Simulation summary

Stillinger-Weber (force field) predicts that ordered Hg$_{0.75}$Zn$_{0.25}$Se$_{0.25}$Te$_{0.75}$ (Pmm2, No. 25) has a V/N of 30.9 Å³ per atom.